Nb2CN (R-3m), (11-20) facet, film 7.8 angstroms in thickness
functional: DFT-PBE
work function: 3.73 eV

Sn2Si3CGe4 (Imm2), (0 1 0) facet, film 7.9 angstroms in thickness
functional: DFT-PBE
mean distance to the nearest neighbour: 2.343 Å
distance between the film's outermost nuclei: 7.458 Å
shortest distance between two atoms: 1.960 Å

In2GaAl2P5 (Cm), (010) surface, 6.0 Å film
functional: HSE06@PBE
ionization potential: 5.91 eV

ordered LiTa0.5Nb0.5O3 (R-3), (11-20) facet, film 5.2 angstroms in thickness
functional: r2SCAN+D3(BJ)-ATM
surface energy: 1.16 J/m²

cubic Ag2O
functional: LAK
calculated smallest direct gap: 0.364 eV
experiment: band gap = 1.35 eV (approximate)

NbSi2C3 (P3m1)
functional: PET-MAD-S 1.6 (machine-learned potential)
shear modulus (Hill average): 118.0 GPa
Young's modulus (Hill average): 296.9 GPa
elastic constant C11: 399.5 GPa
elastic constant C12: 87.21 GPa
elastic constant C13: 104.0 GPa
elastic constant C33: 450.7 GPa

Ni3CoGe2Si2 (Pm)
functional: LAK
calculated band gap: 0.00 eV

ordered Mg2Si0.5Ge0.5 (P4/mmm), (1 0 1) facet, film 7.2 angstroms in thickness
functional: HSE03
electron affinity: 2.56 eV